Within r2SCAN on r2SCAN+rVV10 geometries, a surface N atom (bonded to H and 2 Si; 2.2 Å below the surface's top heavy atom; one of 6 alike) of (10-10)-oriented β-Si3N4 with surface concentrations of 4.5 × 10¹⁴ NH2/cm² and 4.5 × 10¹⁴ NH/cm² is found to have a ground-state QTAIM charge of N of -1.96 e and an atoms-in-molecules (AIM) charge on N with the core vacancy present and its charge counted of -1.55 e.
V_Al-C_N in wurtzite AlN (in the q = -2 charge state) was studied in DFT (r2SCAN), where its Bader charge on a single N atom at 4.1 Å from the defect centre equals -2.40 e.
F_i-P_N in wurtzite GaN (P63mc, #186) (in the q = +1 charge state) was studied in DFT (r2SCAN), where its Bader charge on a single N atom at 3.3 Å from the defect centre equals -1.61 e, its average Bader charge of 2 N atoms 3.5 Å from the defect center equals -1.60 e, its Bader charge on a single Ga atom at 3.6 Å from the defect centre equals 1.61 e, its Bader charge on a single N atom at 3.7 Å from the defect centre equals -1.57 e and its Bader charge on a single N atom at 4.9 Å from the defect centre equals -1.66 e.